First-principles data

Task: estimate the r2SCAN+U+rVV10 result for NiAl<sub>2</sub>Cl<sub>8</sub> (No. 15).
Answer: electron density-of-states effective mass 20 mₑ, CB effective density of states at 300 K 2.2e+21 per cm³, gap to the next-higher conduction band in the same spin channel 0.00 eV, hole effective mass 6.7 mₑ, density-of-states mass m<sub>d</sub>* for holes 6.3 mₑ and hole effective density of states (Nv) at 300 K 4e+20 per cm³

Q: What does r²SCAN give for bøgvadite (Na<sub>2</sub>Ba<sub>2</sub>SrAl<sub>4</sub>F<sub>20</sub>)?
A: The electron density-of-states effective mass is 0.58 mₑ, the CB effective density of states at 300 K is 1.1e+19 per cm³, the energy separation to the next conduction band is 0.10 eV, the hole effective mass is 23 mₑ, the density-of-states mass m<sub>d</sub>* for holes is 11 mₑ and the hole effective density of states (Nv) at 300 K is 9e+20 per cm³.

Task: estimate the r2SCAN+rVV10 result for TlAg<sub>2</sub>SrCl<sub>8</sub> (No. 10).
Answer: electron density-of-states effective mass 7.9 mₑ, CB effective density of states at 300 K 5.5e+20 per cm³, gap to the next-higher conduction band in the same spin channel 1.05 eV, hole effective mass 3.7 mₑ, density-of-states mass m<sub>d</sub>* for holes 8.2 mₑ and hole effective density of states (Nv) at 300 K 5.9e+20 per cm³

Task: estimate the r2SCAN+rVV10 result for C13H14N4S (Pc).
Answer: electron density-of-states effective mass 15 mₑ, CB effective density of states at 300 K 1.5e+21 per cm³, energy separation to the next conduction band 0.00 eV, density-of-states mass m<sub>d</sub>* for holes 23 mₑ, hole effective density of states (Nv) at 300 K 2.7e+21 per cm³ and energy separation ΔE to the next valence band 0.00 eV

Q: What does r2SCAN+U give for NaUO2Br2 (Amm2)?
A: The electron density-of-states effective mass is 6.2 mₑ, the CB effective density of states at 300 K is 3.9e+20 per cm³, the gap to the next-higher conduction band in the same spin channel is 0.19 eV, the density-of-states mass m<sub>d</sub>* for holes is 34 mₑ, the hole effective density of states (Nv) at 300 K is 5.1e+21 per cm³ and the energy separation to the next valence band of the same spin is 0.43 eV.

Task: estimate the r²SCAN result for CuScSe<sub>2</sub> (No. 156).
Answer: electron density-of-states effective mass 2.3 mₑ, CB effective density of states at 300 K 8.6e+19 per cm³, energy separation to the next conduction band 1.22 eV, hole effective mass 0.62 mₑ, density-of-states mass m<sub>d</sub>* for holes 1.1 mₑ and hole effective density of states (Nv) at 300 K 2.8e+19 per cm³

Q: What does r²SCAN give for CsLi(NH2)2 (P6222)?
A: The electron density-of-states effective mass is 0.47 mₑ, the CB effective density of states at 300 K is 8.2e+18 per cm³, the energy separation to the next conduction band is 1.31 eV, the hole effective mass is 7.7 mₑ, the density-of-states mass m<sub>d</sub>* for holes is 14 mₑ and the hole effective density of states (Nv) at 300 K is 1.3e+21 per cm³.

Q: What does r2SCAN+rVV10 give for Rb<sub>2</sub>PaI<sub>6</sub> (No. 225)?
A: The electron density-of-states effective mass is 11 mₑ, the CB effective density of states at 300 K is 8.5e+20 per cm³, the gap to the next-higher conduction band in the same spin channel is 0.00 eV, the density-of-states mass m<sub>d</sub>* for holes is 20 mₑ, the hole effective density of states (Nv) at 300 K is 2.2e+21 per cm³ and the energy separation to the next valence band of the same spin is 1.42 eV.

Task: estimate the r²SCAN result for KGaP2O7 (P21/c).
Answer: electron density-of-states effective mass 0.51 mₑ, CB effective density of states at 300 K 9e+18 per cm³, energy separation to the next conduction band 1.18 eV, hole effective mass 4.1 mₑ, density-of-states mass m<sub>d</sub>* for holes 4.5 mₑ and hole effective density of states (Nv) at 300 K 2.4e+20 per cm³

Task: estimate the r2SCAN+U result for La<sub>2</sub>ZnNiO<sub>6</sub> (No. 148).
Answer: electron density-of-states effective mass 2.6 mₑ, CB effective density of states at 300 K 1e+20 per cm³, energy separation to the next conduction band 1.28 eV, hole effective mass 1.3 mₑ, density-of-states mass m<sub>d</sub>* for holes 6.7 mₑ and hole effective density of states (Nv) at 300 K 4.3e+20 per cm³

Task: estimate the r2SCAN+rVV10 result for CsInSe<sub>2</sub> (No. 15).
Answer: electron density-of-states effective mass 0.25 mₑ, CB effective density of states at 300 K 3.2e+18 per cm³, energy separation to the next conduction band 0.52 eV, hole effective mass 1.4 mₑ, density-of-states mass m<sub>d</sub>* for holes 6.0 mₑ and hole effective density of states (Nv) at 300 K 3.6e+20 per cm³

Task: estimate the r2SCAN+rVV10 result for Pb(AsF<sub>6</sub>)<sub>2</sub> (No. 115).
Answer: electron density-of-states effective mass 1.5 mₑ, CB effective density of states at 300 K 4.5e+19 per cm³, energy separation to the next conduction band 0.52 eV, hole effective mass 2.5 mₑ, density-of-states mass m<sub>d</sub>* for holes 4.1 mₑ and hole effective density of states (Nv) at 300 K 2.1e+20 per cm³

Q: What does r2SCAN+U give for Ca2InMoO6 (C2/m)?
A: The electron density-of-states effective mass is 1.0 mₑ, the CB effective density of states at 300 K is 2.5e+19 per cm³, the gap to the next-higher conduction band in the same spin channel is 0.29 eV, the hole effective mass is 11 mₑ, the density-of-states mass m<sub>d</sub>* for holes is 17 mₑ and the hole effective density of states (Nv) at 300 K is 1.7e+21 per cm³.

Q: What does r2SCAN+U give for CsCaUBr<sub>6</sub> (No. 163)?
A: The electron density-of-states effective mass is 9.4 mₑ, the CB effective density of states at 300 K is 7.2e+20 per cm³, the gap to the next-higher conduction band in the same spin channel is 0.00 eV, the absolute energy difference between the majority- and minority-spin conduction band edges is 0.51 eV, the density-of-states mass m<sub>d</sub>* for holes is 29 mₑ and the hole effective density of states (Nv) at 300 K is 3.9e+21 per cm³.

Q: What does r2SCAN+U give for LiCr(PO<sub>4</sub>)(OH) (No. 2)?
A: The electron density-of-states effective mass is 3.9 mₑ, the CB effective density of states at 300 K is 1.9e+20 per cm³, the gap to the next-higher conduction band in the same spin channel is 0.03 eV, the absolute energy difference between the majority- and minority-spin conduction band edges is 0.76 eV, the hole effective mass is 3.5 mₑ and the density-of-states mass m<sub>d</sub>* for holes is 4.7 mₑ.

Q: What does r²SCAN give for Ag<sub>7</sub>AlF<sub>12</sub> (No. 2)?
A: The electron density-of-states effective mass is 6.5 mₑ, the CB effective density of states at 300 K is 4.1e+20 per cm³, the gap to the next-higher conduction band in the same spin channel is 0.08 eV, the hole effective mass is 20 mₑ, the density-of-states mass m<sub>d</sub>* for holes is 9.8 mₑ and the hole effective density of states (Nv) at 300 K is 7.7e+20 per cm³.

Q: What does r2SCAN+rVV10 give for C<sub>13</sub>H<sub>13</sub>ClCuN<sub>2</sub>O<sub>2</sub> (No. 2)?
A: The electron density-of-states effective mass is 14 mₑ, the CB effective density of states at 300 K is 1.3e+21 per cm³, the gap to the next-higher conduction band in the same spin channel is 0.18 eV, the hole effective mass is 42 mₑ, the density-of-states mass m<sub>d</sub>* for holes is 15 mₑ and the hole effective density of states (Nv) at 300 K is 1.5e+21 per cm³.

Task: estimate the r²SCAN result for NaAuC2 (P4/mmm).
Answer: electron density-of-states effective mass 0.54 mₑ, CB effective density of states at 300 K 1e+19 per cm³, energy separation to the next conduction band 3.85 eV, hole effective mass 0.84 mₑ, density-of-states mass m<sub>d</sub>* for holes 1.4 mₑ and hole effective density of states (Nv) at 300 K 3.9e+19 per cm³

Task: estimate the r²SCAN result for Li<sub>3</sub>Sc<sub>2</sub>NpSe<sub>6</sub> (No. 12).
Answer: electron density-of-states effective mass 1.1 mₑ, CB effective density of states at 300 K 3e+19 per cm³, gap to the next-higher conduction band in the same spin channel 0.01 eV, hole effective mass 3.4 mₑ, density-of-states mass m<sub>d</sub>* for holes 3.0 mₑ and hole effective density of states (Nv) at 300 K 1.3e+20 per cm³

Q: What does r2SCAN+rVV10 give for BiSBr (Pnma)?
A: The electron density-of-states effective mass is 1.6 mₑ, the CB effective density of states at 300 K is 4.9e+19 per cm³, the energy separation to the next conduction band is 0.23 eV, the hole effective mass is 3.0 mₑ, the density-of-states mass m<sub>d</sub>* for holes is 9.7 mₑ and the hole effective density of states (Nv) at 300 K is 7.6e+20 per cm³.

Task: estimate the r2SCAN+U result for NiSb(PO<sub>4</sub>)<sub>2</sub> (No. 11).
Answer: electron density-of-states effective mass 4.1 mₑ, CB effective density of states at 300 K 2.1e+20 per cm³, gap to the next-higher conduction band in the same spin channel 0.18 eV, hole effective mass 3.5 mₑ, density-of-states mass m<sub>d</sub>* for holes 7.0 mₑ and hole effective density of states (Nv) at 300 K 4.6e+20 per cm³

Task: estimate the r2SCAN+rVV10 result for C<sub>16</sub>H<sub>8</sub>Br<sub>2</sub>O<sub>4</sub> (No. 15).
Answer: electron density-of-states effective mass 5.9 mₑ, CB effective density of states at 300 K 3.6e+20 per cm³, energy separation to the next conduction band 0.03 eV, hole effective mass 5.9 mₑ, density-of-states mass m<sub>d</sub>* for holes 9.6 mₑ and hole effective density of states (Nv) at 300 K 7.5e+20 per cm³

Task: estimate the r2SCAN+rVV10 result for KMgNpCl<sub>6</sub> (No. 163).
Answer: electron density-of-states effective mass 24 mₑ, CB effective density of states at 300 K 2.9e+21 per cm³, gap to the next-higher conduction band in the same spin channel 0.00 eV, absolute energy difference between the majority- and minority-spin conduction band edges 0.84 eV, density-of-states mass m<sub>d</sub>* for holes 23 mₑ and hole effective density of states (Nv) at 300 K 2.7e+21 per cm³

Q: What does r²SCAN give for K<sub>3</sub>CoRh<sub>2</sub>Se<sub>6</sub> (No. 12)?
A: The electron density-of-states effective mass is 1.4 mₑ, the CB effective density of states at 300 K is 4.4e+19 per cm³, the energy separation to the next conduction band is 0.18 eV, the hole effective mass is 1.7 mₑ, the density-of-states mass m<sub>d</sub>* for holes is 6.6 mₑ and the hole effective density of states (Nv) at 300 K is 4.2e+20 per cm³.